DFT results

Crystal, Space group, Method, Result
(110)-oriented Ba2AgInTe3 surface, Cmce, r2SCAN+rVV10, surface energy γ 0.37 J m⁻²
Na4Li3Ba8AgTe8F8, P-42m, r2SCAN+rVV10, volume 25.7 Å^3/atom
Zr5Ge3O16, I-4, DFT (r2SCAN), shear modulus μ 79 GPa; Young's modulus of elasticity 211 GPa
Ni3InGeS2, R-3m, DFT (r2SCAN), net spin moment 0.00 μB/atom
HfOS, P4/nmm, r2SCAN+rVV10, volume 13.4 Å^3/atom
Ti2MoReRh2C3, P63mc, DFT (r2SCAN), volume 11.6 Å^3/atom
Nb7Mo2C8, C2/m, DFT (r2SCAN), shear modulus μ 164 GPa; Young's modulus of elasticity 407 GPa
Hf9N10, P-1, DFT (r2SCAN), volume 12.1 Å^3/atom
BiScHfGeSe6, Pmn21, r2SCAN+D4, volume 26.5 Å^3/atom
CaSn2Cl6, P42/mnm, r2SCAN+rVV10, net spin moment 0.00 μB/atom
LaAc2GaN3, P21, DFT (r2SCAN), shear modulus μ 48 GPa; Young's modulus of elasticity 124 GPa
Ru15IrSi16, Fm-3m, DFT (r2SCAN), shear modulus μ 136 GPa; Young's modulus of elasticity 352 GPa